Calculated properties

We ran MVS on a neutral lanthanum monovacancy (VLa) (next to 3 As, 1 Sb and 2 Te) in La4SbAs2Te (#10) (calculated in a cell of 32 atoms) and found that its density of states within about 0.4 eV of the Fermi level is 0.158 states/eV per atom.
When a neutral antimony antisite on the zirconium site (SbZr) (14-fold site) in IrZr6Sb2 (#157) (calculated in a cell of 27 atoms) is calculated with LDA, the density of states within about 0.4 eV of the Fermi level is 0.766 states/eV per atom.